formula & system & theory & remark & infrared intensity gained (per cell, as that of one line of the same height) [km/mol] \\
\hline
(0001) surface of β-Si3N4 bearing 6.0 NH2 and 6.0 NH per square nanometer & gain peak (mostly the N-H stretch of hydrogen-bonded NH bonded to two Si) in the infrared difference spectrum (after less before, reacting groups only, field normal to the surface, 20 cm-1 line width) of the step N-HfCl(NH2)2* + NH3 → N-Hf(NH2)3* + HCl (earlier: HfCl4 binds at N-H and loses Cl as HCl, then NH3 replaces the grafted group's Cl with NH2, releasing HCl (twice)), 1.5 nm² supercell & r²SCAN+rVV10 & not checked against measurements; the product may have lower forms & 18 \\
uncovered (111) face of iridium & gain peak (mostly the antisymmetric deformation of CH3 bonded to N) in the infrared difference spectrum (after less before, reacting groups only, field normal to the surface, 20 cm-1 line width) of the step SiMe3* → SiMe2* + Me* (earlier: SiMe3(NMe2) dissociates at its bond to NMe2), 1.0 nm² supercell & r²SCAN+rVV10 & not checked against measurements; the product may have lower forms & 2.8 \\
amorphous InGaZnO4 with 6.9 OH per nm² & gain peak (mostly the symmetric C-H stretch of CH3 bonded to Ga) in the infrared difference spectrum (after less before, reacting groups only, field normal to the surface, 20 cm-1 line width) of the step O-GaMe2* + H2O → O-GaMe(OH)* + CH4 (earlier: GaMe3 binds at O-H and loses Me as CH4), 1.2 nm² cell & r²SCAN+rVV10 & not checked against measurements; one small patch, and a learned potential made the glass; the product may have lower forms & 7.8 \\
otherwise hydrogen-terminated Si(110) surface & gain peak (mostly the symmetric B-H stretch of BH2 bonded to Ge) in the infrared difference spectrum (after less before, reacting groups only, field normal to the surface, 20 cm-1 line width) of the step BH3(g) → BH2* + H* (at two bonded surface atoms (bare Ge and bare Ge)), 1.3 nm² supercell & r²SCAN+rVV10 & not checked against measurements; the product may have lower forms & 33 \\
uncovered (111) face of gold & gain peak (mostly the antisymmetric deformation of CH3 bonded to N) in the infrared difference spectrum (after less before, reacting groups only, field normal to the surface, 20 cm-1 line width) of the step SiMe3(NMe2) → SiMe3* + NMe2*, 1.2 nm² supercell & r²SCAN+rVV10 & not checked against measurements; the real surface's full reconstruction is left out; the product may have lower forms & 2.5 \\